Relaxed structures from a DFT study of N on O's site near the interface of amorphous Al2O3 on amorphous InGaZnO4

They can include metastable forms and reference structures, such as a clean host or a free molecule. Learned potentials proposed many of the starting structures, and made any amorphous part.

A periodic cell (Al104Ga40In40NO315Zn40, charge +4, net moment 1 μB), relaxed in HSE06:
540
Lattice="11 11 0 -11 11 0 0 0 25.6374" pbc="T T T"
O 0.109 9.954 0.04
Ga -2.691 3.815 0.216
O -3.416 9.581 0.154
O 0.236 20.945 0.184
O 7.479 9.128 0.274
Ga -2.459 14.455 0.306
In 2.413 3.84 0.422
In 2.783 15.03 0.388
O -5.242 7.372 0.623
Zn 6.134 10.416 0.641
In 3.357 8.037 0.672
Zn -4.204 11.232 0.681
Zn -7.448 11.628 0.677
Zn 3.558 11.626 0.678
O 3.563 5.786 0.783
O 1.295 7.868 0.937
In -7.313 7.694 1.028
In -1.655 9.07 1.037
In -1.628 19.992 1.018
O -1.952 5.31 1.099
Ga -5.239 5.49 1.054
In -0.032 6.181 1.118
O 5.779 14.195 1.139
O 1.535 18.856 1.121
O -2.797 16.055 1.225
O 3.904 16.532 1.185
O -5.168 14.176 1.263
Ga -4.654 15.986 1.303
In 0.298 17.234 1.296
O -1.995 2.695 1.581
Zn -0.126 2.939 1.625
N 4.519 5.872 1.649
O -7.617 9.898 1.586
O 2.913 13.289 1.615
Zn 0.377 13.78 1.612
O 0.367 0.996 1.704
Zn 1.292 9.852 1.712
O 3.199 9.861 1.742
O 0.466 11.802 1.688
O -7.904 13.279 1.687
O -1.561 13.644 1.659
Zn -9.507 9.789 1.791
O 0.978 4.452 2.122
O 5.376 11.311 2.159
O 0.92 15.5 2.249
O 4.405 7.034 2.344
O -5.218 11.269 2.363
O -1.327 7.526 2.492
O -2.18 10.537 2.502
Ga 5.914 13.036 2.473
O -1.237 18.348 2.516
O 8.889 10.346 2.555
Ga -5.147 13.064 2.676
O -4.572 5.595 2.838
Zn -2.502 5.749 2.947
O -6.619 7.746 3.052
Ga 10.398 11.248 3.065
Ga -0.627 11.286 3.087
Zn -2.397 16.739 3.102
O -4.464 16.625 3.188
Ga 2.908 13.069 3.445
Zn -2.182 2.783 3.51
O 1.127 6.718 3.533
O 0.417 9.708 3.489
In -6.685 9.897 3.495
In 4.269 10.099 3.549
Ga -8.12 13.041 3.481
Zn -2.013 13.83 3.52
O 0.466 20.701 3.476
O 1.181 17.731 3.618
O 7.241 12.734 3.675
O -3.685 12.996 3.754
O 4.689 13.602 3.808
Ga 1.383 4.872 3.917
Ga -0.217 7.954 3.9
O 6.088 9.194 3.889
Zn 2.98 7.059 4.01
O -6.341 13.652 3.971
Zn 5.129 15.608 3.989
Ga 1.443 15.891 3.993
Ga -0.162 18.953 3.96
O -8.085 11.351 4.121
In 7.513 10.706 4.181
In -3.565 10.887 4.171
Zn -5.889 15.658 4.199
Zn 3.003 18.103 4.242
O -1.635 4.45 4.261
In -4.922 7.333 4.291
O 2.881 11.437 4.274
O 1.67 3.032 4.404
O 1.694 14.032 4.368
O -1.563 15.484 4.364
O -0.868 1.392 4.469
O 3.268 5.194 4.471
In 6.276 7.286 4.527
O -4.929 9.383 4.457
O -0.796 12.426 4.503
O 3.329 16.162 4.529
O 3.157 8.741 4.849
O -3.058 6.833 5.003
Zn -9.342 10.146 5.034
Zn 1.629 10.075 5
O -7.965 8.811 5.126
O -2.888 17.868 5.246
O 6.358 14.975 5.406
Ga 5.681 13.258 5.47
Zn 0.051 3.063 5.643
O 8.787 10.025 5.649
O -2.218 10.067 5.557
O -0.341 8.081 5.686
Ga -5.363 13.36 5.659
Zn 0.165 13.983 5.663
O -4.767 15.115 5.699
O 0.897 4.981 5.816
O 6.341 11.585 5.784
O -0.238 19.101 5.75
O -4.437 11.854 5.936
O 0.96 15.952 5.874
In -2.715 4.922 5.964
O -5.88 6.813 6.135
O 5.071 6.805 6.125
In -2.539 15.917 6.117
In 2.746 4.038 6.375
In 2.843 15.035 6.361
In -1.18 11.557 6.504
In 9.845 11.577 6.506
O 4.141 13.298 6.545
In -2.322 8.197 6.561
O -6.963 13.291 6.624
Zn 0.295 6.561 6.723
O 0.869 10.695 6.692
O -10.104 10.758 6.738
Zn 0.436 17.552 6.782
In -2.132 19.207 6.788
O -1.409 2.66 6.912
In 3.812 8.236 6.891
In -7.049 8.309 6.939
Zn 2.723 11.925 7.035
O -1.288 13.658 6.994
O 1.382 2.604 7.203
O 4.055 10.318 7.196
Zn -8.36 11.949 7.173
O 1.498 13.545 7.166
O -6.817 10.399 7.312
O -1.569 6.291 7.363
Zn -5.336 5.485 7.501
Zn -5.305 16.339 7.45
O -1.391 17.243 7.5
O 1.764 7.729 7.569
O 1.835 18.721 7.631
In -4.594 10.796 7.679
In 6.456 10.785 7.673
O -3.596 4.501 7.806
O -3.908 8.791 7.833
O 7.114 8.778 7.832
O -3.484 15.474 7.895
Ga 0.894 20.314 7.928
O 3.985 4.49 7.972
Ga 0.841 9.336 7.959
O 4.047 15.48 7.968
O -2.53 11.435 8.15
O 8.483 11.445 8.152
In -2.897 13.544 8.537
In 8.087 13.602 8.492
Ga 4.442 13.708 8.517
O -4.923 12.911 8.637
O 6.111 12.866 8.555
Ga -6.612 13.722 8.587
O -0.824 20.006 8.575
O -0.831 9.056 8.691
In 0.298 14.001 8.829
In 0.274 3.075 8.899
Zn -2.435 5.561 9.02
O -6.764 8.34 9.049
O 4.21 8.316 8.984
Ga 3.897 10.221 9.095
O -7.692 12.179 9.13
O 3.361 12.159 9.065
Zn -2.296 16.472 9.117
Ga -7.091 10.237 9.192
O 5.902 6.104 9.307
O -5.059 6.133 9.376
O -9.003 9.782 9.382
O 2.008 9.758 9.372
O -0.015 1.104 9.517
O 0.012 12.041 9.48
O -1.556 3.808 9.617
Zn 2.296 7.631 9.608
In 6.287 8.124 9.645
Zn 2.322 18.607 9.603
In -4.68 8.169 9.701
O 5.699 10.398 9.716
O -1.503 14.721 9.667
O -5.278 10.405 9.79
In -1.599 10.907 9.992
In 9.367 10.995 10.036
O 1.739 14.89 9.992
O 1.7 3.937 10.073
Ga -0.969 18.898 10.121
Ga -0.973 7.921 10.215
Zn -9.333 11.51 10.191
Zn 1.709 11.505 10.154
O -2.625 18.046 10.234
O -2.63 7.072 10.264
O 4.586 14.413 10.347
Ga 4.711 5.295 10.42
O 0.544 6.962 10.446
O -6.486 14.442 10.389
O 0.535 17.931 10.395
Zn 6.109 12.256 10.521
Ga 4.749 16.28 10.468
Zn -4.855 12.243 10.562
O -2.898 12.467 10.596
O 8.061 12.55 10.577
O 3.235 6.437 10.8
O 3.253 17.427 10.803
Ga 2.876 3.029 11.23
Ga 2.93 14.001 11.162
O -1.217 20.385 11.259
O -1.215 9.39 11.372
In 1.274 16.326 11.582
In -1.831 2.889 11.732
In 1.26 5.392 11.684
O 2.197 12.427 11.719
In -1.808 13.81 11.746
O -8.836 12.433 11.76
O 5.888 8.499 11.921
O 3.37 9.337 11.892
O -7.605 9.383 11.911
Zn -3.442 6.295 12.014
Ga -6.764 7.531 12.038
Ga 4.23 7.524 12.021
O -5.098 8.497 11.978
Zn -3.434 17.247 11.965
O -5.545 5.945 12.11
O 5.463 5.943 12.066
O -0.104 3.825 12.23
O 5.255 12.216 12.23
O -0.028 14.681 12.179
O -5.716 12.237 12.262
O -2.919 4.519 12.419
Zn 4.959 10.34 12.42
O -2.846 15.503 12.415
Zn -5.993 10.351 12.458
O 2.904 15.24 12.48
O 2.861 4.263 12.556
O -0.867 1.153 12.758
O -0.844 12.127 12.838
Ga -1.19 19.896 13.048
Ga 0.952 1.273 13.122
Ga 0.98 12.321 13.087
Ga -1.208 8.94 13.183
O -2.698 18.741 13.174
O -2.701 7.761 13.25
Ga -8.721 9.129 13.373
Ga 2.259 9.079 13.357
O 0.554 19.248 13.403
Zn 4.383 4.889 13.457
O 3.249 7.335 13.548
O 0.528 8.241 13.523
Zn 4.346 15.898 13.488
O 3.241 18.351 13.549
Ga 6.694 8.426 13.723
Ga -5.039 13.047 13.731
Ga 5.921 13.034 13.703
O 0.69 16.552 13.657
O 0.705 5.582 13.822
Ga -4.309 8.444 13.809
O -3.181 13.196 13.839
O 7.775 13.178 13.808
O 1.542 10.762 13.891
Al 0.029 14.975 13.923
Al -0.005 4.006 13.992
O 6.25 10.172 14.047
O -9.53 10.741 13.98
O -5.094 14.852 14.043
Al -3.269 4.06 14.085
O -4.746 10.199 14.103
O 5.862 14.824 14.057
Al -3.21 15.057 14.084
O 0.954 2.584 14.374
O 1.04 13.611 14.375
O 9.484 9.924 14.514
Al 0.713 17.946 14.627
O -1.513 9.921 14.682
Al 0.623 6.984 14.802
In -1.688 12.032 14.83
In 9.292 12.044 14.767
O -1.561 3.839 14.857
O -1.489 14.902 14.866
O -3.556 5.582 15.052
O 3.108 9.23 15.136
O -3.517 16.56 15.066
O -5.311 7.617 15.221
O 5.756 7.594 15.196
O -7.957 9.211 15.162
Al 3.664 7.501 15.335
O 4.125 5.685 15.359
Al -7.36 7.499 15.357
O 5.314 12.424 15.396
O -5.682 12.463 15.404
O 4.122 16.678 15.381
O -0.766 18.2 15.528
Al 1.929 10.455 15.609
Al 6.202 10.914 15.639
Al -9.12 10.407 15.734
Al -4.819 10.945 15.703
O 3.05 3.363 15.841
Al -5.183 5.652 15.848
O -0.821 7.23 15.767
Al -5.166 16.648 15.827
O 1.979 17.739 15.792
O 1.988 6.785 15.889
O 3.072 14.373 15.916
Al -1.168 19.933 15.935
Al -2.289 17.433 16.024
Al 1.36 2.497 16.133
Al 2.472 5.009 16.082
Al -2.43 6.493 16.127
Al 1.396 13.508 16.149
Al -1.213 8.988 16.208
O 7.835 11.247 16.228
Al 2.492 16.034 16.168
O 0.496 9.667 16.346
O -3.181 11.311 16.262
O -8.809 11.979 16.35
O -2.762 19.188 16.335
O -0.544 1.825 16.447
O 0.661 4.223 16.365
O -2.894 8.254 16.351
O 2.24 11.971 16.353
O -0.466 12.874 16.43
Al -6.43 13.741 16.457
Al 4.586 13.706 16.473
O 0.721 15.241 16.452
O 0.376 20.651 16.455
Al -1.212 3.53 16.676
Al -1.142 14.57 16.709
O 5.576 9.736 16.776
O -5.524 9.783 16.801
O -5.263 15.081 16.804
O 5.722 15.063 16.81
Al -4.574 8.227 16.92
Al 6.557 8.189 16.873
O -2.147 5.071 17.199
O -2.057 16.139 17.235
O -7.033 7.686 17.318
O 3.971 7.664 17.282
O 8.036 13.737 17.256
O -2.913 13.821 17.254
O -4.393 6.399 17.352
O -4.372 17.386 17.371
Al -3.717 15.325 17.633
Al -3.755 4.236 17.656
O -8.357 10.147 17.736
O 2.565 5.164 17.848
Al 4.212 9.311 17.768
O 2.749 10.145 17.781
Al 7.929 12.09 17.77
Al -3.107 12.174 17.794
Al -6.859 9.346 17.851
O 2.62 16.212 17.931
Al 0.99 9.594 18.039
O -6.778 12.925 17.968
O 4.29 12.858 17.998
O 1.469 2.515 18.127
Al 2.609 6.869 18.143
Al -8.426 12.029 18.2
Al 2.641 11.994 18.199
O 1.544 13.491 18.169
Al 0.911 20.563 18.181
O -0.907 9.108 18.369
Al 2.751 17.887 18.361
O -0.775 3.453 18.525
Al 1.082 4.294 18.45
O 1.294 7.955 18.533
Al 1.157 15.293 18.529
O 6.848 8.517 18.65
O -4.55 11.589 18.644
O -0.706 14.463 18.57
O 1.358 18.91 18.573
O -4.343 8.517 18.709
O 6.503 11.524 18.697
Al -0.183 1.765 18.752
O 0.061 5.734 18.757
O -1.669 11.82 18.766
Al -0.099 12.78 18.77
O -0.794 20.063 18.776
O 0.87 11.147 18.9
O -10.206 11.203 18.912
O 9.228 11.712 18.9
O 0.14 16.703 18.957
Al -1.592 5.034 19.145
Al -3.861 6.803 19.096
O -2.126 6.826 19.149
Al -0.408 7.41 19.092
Al -3.732 17.794 19.095
O -3.596 4.739 19.339
O -3.585 15.784 19.349
Al -1.512 16.008 19.27
Al -0.286 18.391 19.324
O -2.026 17.787 19.36
Al -5.95 12.517 19.503
O 4.696 9.302 19.564
O -6.491 9.408 19.635
Al 6.446 10.006 19.641
Al -1.533 10.276 19.594
Al 5.09 12.443 19.551
O 3.361 6.715 19.806
Al -4.655 10.031 19.769
Al 9.373 10.178 19.813
O -7.671 11.818 19.936
O 3.422 11.708 19.991
O 3.478 17.774 19.982
O 1.803 4.287 20.266
O 1.89 15.227 20.335
O -5.052 6.435 20.361
O 6.007 6.546 20.367
Al 4.675 7.659 20.405
O 5.993 13.791 20.394
O -5.164 13.947 20.442
O 0.357 1.923 20.533
O -3.014 10.16 20.455
O 0.473 12.842 20.551
Al -6.156 7.814 20.716
O 7.864 9.716 20.672
O -0.148 7.47 20.842
O -9.13 9.722 20.816
Al 1.007 11.124 20.761
Al -10.17 11.203 20.785
Al -4.851 15.727 20.774
Al 6.137 15.672 20.771
O -1.274 4.786 20.878
O 2.067 9.6 20.91
O -5.318 11.472 20.921
Al 2.841 5.51 20.978
Al 3.792 10.223 21.049
Al -7.425 10.336 20.984
O -0.547 10.302 21.022
O 5.741 11.234 21.023
O -1.242 15.667 21.009
Al 2.965 16.46 21.036
O 0.077 18.44 21.052
O 10.239 10.487 21.274
Al 1.255 3.077 21.422
O -4.862 8.872 21.445
Al 1.337 14.001 21.476
O 4.389 15.514 21.606
O 4.301 4.773 21.743
Al -0.022 5.816 21.695
Al 1.237 8.197 21.662
Al 6.836 12.833 21.668
Al -4.477 12.855 21.741
O 4.206 8.5 21.84
Al 0.11 16.735 21.811
Al 1.603 19.153 21.777
O -7.414 8.451 21.938
O 1.75 6.477 21.979
O -2.622 2.629 22.1
Al -3.485 9.7 22.085
O 1.883 17.31 22.141
O -3.897 4.912 22.324
O -2.83 13.444 22.27
O -3.857 15.938 22.298
Al -2.157 4.382 22.372
Al 7.829 9.866 22.43
O -8.363 13.516 22.449
O 2.702 13.339 22.482
Al -2.16 15.248 22.471
O 0.503 4.146 22.582
O 1.017 11.291 22.586
O -9.974 11.428 22.57
O -7.162 11.009 22.727
O 0.563 15.011 22.66
Al -0.541 10.272 22.824
O 3.887 10.8 22.838
Al 4.179 14.236 22.807
O 7.508 11.545 22.905
O 5.57 13.126 22.948
Al -6.934 14.43 22.906
O -1.27 6.034 22.987
O -2.071 9.172 22.953
Al -0.345 21.283 23.024
O -3.929 11.226 23.073
O -5.468 13.439 23.119
O -1.104 16.94 23.109
O 0.392 8.741 23.154
O 6.306 9.469 23.272
Al 5.583 11.238 23.323
Al 2.483 11.754 23.328
Al -8.536 11.937 23.307
O 0.77 19.838 23.3
O -1.832 20.106 23.265
O -6.015 6.597 23.503
Al -6.846 8.088 23.561
Al 4.196 8.376 23.592
Al -4.49 5.867 23.702
Al -1.76 7.554 23.671
Al -5.665 11.004 23.677
Al -2.606 12.441 23.732
Al 8.687 12.821 23.72
Al -4.447 16.775 23.743
O 5.31 6.995 23.85
Al -1.593 18.408 23.852
O -1.11 11.568 24.042
O -1.636 3.69 24.133
O -3.46 7.268 24.096
O -5.615 9.286 24.17
O 10.029 11.678 24.191
O -1.67 14.717 24.245
Al 0.099 4.046 24.265
O 2.602 8.268 24.346
Al 0.123 14.958 24.328
O -3.268 18.015 24.262
Al 6.535 8.288 24.639
O 4.187 14.428 24.566
O -8.117 8.189 24.735
O -7.075 14.454 24.678
Al 0.834 8.438 24.86
O 2.144 11.508 24.998
O -8.869 11.644 24.977
O 7.506 13.292 24.96
Al -5.341 13.787 25.028
O -4.636 15.563 24.991
Al 1.108 19.464 25.024
Al -4.428 8.351 25.096
O 5.274 11.77 25.073
Al 5.759 13.582 25.064
O -4.304 4.845 25.172
O 0.998 5.237 25.167
O -0.864 7.665 25.202
O -5.809 11.916 25.212
O -3.487 12.999 25.206
O 0.594 2.689 25.329
O 4.958 8.93 25.3
O 0.536 13.527 25.26
O 1.076 16.093 25.294
O -0.62 18.561 25.345
Al 0.371 11.745 25.37
Al 0.402 0.823 25.482
